Calculated properties

trigonal Zr₄Si₂CN (space group P-3m1), (0001) biaxial strain, ε = -0.75%
functional: PBEsol
min. optical phonon freq. at Γ (imag. as negative): 86.96 cm-1